Calculated properties

## α-cristobalite SiO₂(101) terminated by 4.9 non-geminal single silanol groups per nm², reaction O-VO(OiPr)2* + H → O-VO(OiPr)* + iPrOH (ligand's removal by a hydrogen atom; following O-H* + VO(OiPr)3 → O-VO(OiPr)2* + iPrOH; the grafted V is bonded to one O of the surface), 1.63 nm² cell
ωB97M-V//r2SCAN+rVV10 results
remark: not checked against measurements
activation barrier from the adsorbed state: 0.35 eV
apparent barrier referenced to separated reactants: 0.39 eV
reverse activation energy from the adsorbed products: 3.27 eV
energetic span δE, max(E_j − E_i) with state j after state i, desorption included: 1.19 eV